Calculated properties

transition-state theory on RPBE with r2SCAN+rVV10's prefactor run on a single Ag adatom at a close-packed step of Cu(100) (remark: the same calculation in r2SCAN+rVV10 missed its lab check on barriers; the prefactor is assumed, and may be tenfold off) finished: kex,down per path (T = 25 °C) = 4.7 s⁻¹, kex,down per path (T = 100 °C) = 1100 s⁻¹, kex,down per path (T = 250 °C) = 500000 s⁻¹, kex,down per path (T = 400 °C) = 1.5e+07 s⁻¹